Simulation summary

quadruple perovskite LaCu<sub>3</sub>Ru<sub>4</sub>O<sub>12</sub>
functional: DFT-r2SCAN
volume: 10.4 Å^3/atom

Ti<sub>4</sub>Mn<sub>3</sub>Pt [No. 47]
functional: DFT-r2SCAN
magnetization M: 0.11 μ_B/atom

Nb<sub>3</sub>N<sub>2</sub> [No. 167]
functional: DFT-r2SCAN
formation energy from the elements: -1.13 eV atom⁻¹

RbTmW<sub>2</sub>O<sub>8</sub> [No. 164]
functional: DFT-HSE06
mass density: 5.14 g cm⁻³
decomposition energy ΔE<sub>d</sub> (compound minus competing phases): -14 meV/atom

Zr3NbC4 [R-3m]
functional: the RPA on formation and cohesion (on r2SCAN's orbitals)
remark: from hcp Zr
ΔE<sub>f</sub>^RPA: -0.94 eV atom⁻¹

Hf<sub>2</sub>Mo<sub>2</sub>C<sub>3</sub> [No. 166]
functional: DFT-r2SCAN
formation energy from the elements: -0.64 eV atom⁻¹

Mn<sub>12</sub>Ge<sub>4</sub>N<sub>3</sub> [No. 83]
functional: DFT-r2SCAN
mass density: 6.55 g cm⁻³
decomposition energy ΔE<sub>d</sub> (compound minus competing phases): 7 meV/atom
cohesive energy: 3.95 eV atom⁻¹
DOS at E<sub>F</sub>: 0.52 per eV per atom

(12-34) Sc<sub>3</sub>Cu<sub>2</sub>Ga surface [No. 164]
functional: DFT-r2SCAN
surface energy per unit area: 1.52 J/m2

Sc<sub>2</sub>Mo [No. 129]
functional: DFT-r2SCAN
volume: 21.4 Å^3/atom

CaBeAsF [No. 129]
functional: DFT-r2SCAN
volume: 15.5 Å^3/atom

GeTe [Pnma], (001) surface
functional: r2SCAN+rVV10
surface energy per unit area: 0.34 J/m2

FeGa3 [P42/mnm], (112) surface, no spin
functional: DFT-r2SCAN
surface energy per unit area: 1.57 J/m2

Na<sub>2</sub>LiCu(CO<sub>3</sub>)(PO<sub>4</sub>) [No. 11]
functional: r2SCAN+U
magnetization M: 0.00 μ_B/atom

FeCo<sub>3</sub>Al<sub>2</sub> [No. 123]
functional: PBEsol+DMFT at 600 K with a fixed double counting, paramagnetic
theoretical paramagnetic-phase band gap from dynamical mean-field theory: 0.0 eV
largest equal-time local moment along one axis in DMFT: 2.77 Bohr magnetons
max. long-lived local moment m<sub>z</sub> (DMFT, PM phase): 2.50 Bohr magnetons

(110) ScMo<sub>2</sub>O<sub>6</sub> surface [No. 136]
functional: DFT-r2SCAN
surface energy per unit area: 0.94 J/m2

(01-2) PdSe<sub>2</sub>I<sub>6</sub> surface [No. 2]
functional: r2SCAN+rVV10
surface energy per unit area: 0.20 J/m2

V<sub>7</sub>Ge [No. 200]
functional: DFT-r2SCAN
theoretical E<sub>gap</sub>: 0.00 eV

(11-2) Ca<sub>2</sub>Mg(BO<sub>3</sub>)<sub>2</sub> surface [No. 12]
functional: DFT-r2SCAN
E<sub>vac</sub> − E<sub>VBM</sub>: 5.52 eV

(100) MgBe<sub>2</sub>Se<sub>3</sub> surface [No. 36]
functional: DFT-r2SCAN
E<sub>vac</sub> − E<sub>VBM</sub>: 6.67 eV

GdGaSn<sub>2</sub> [No. 123]
functional: DFT-r2SCAN
mass density: 8.06 g cm⁻³
decomposition energy ΔE<sub>d</sub> (compound minus competing phases): 53 meV/atom
cohesive energy: 3.80 eV atom⁻¹
DOS at E<sub>F</sub>: 0.35 per eV per atom

MgCr<sub>3</sub>VS<sub>8</sub> [No. 160]
functional: DFT-HSE06
theoretical E<sub>gap</sub>: 0.81 eV

La<sub>3</sub>SbN<sub>2</sub> [No. 11]
functional: DFT-HSE06
theoretical E<sub>gap</sub>: 0.00 eV

Mn<sub>8</sub>Al [No. 69]
functional: DFT-r2SCAN
magnetization M: 0.00 μ_B/atom

petedunnite (CaZnSi<sub>2</sub>O<sub>6</sub>) [No. 15], (110) facet
functional: DFT-r2SCAN
E<sub>vac</sub> − E<sub>VBM</sub>: 7.54 eV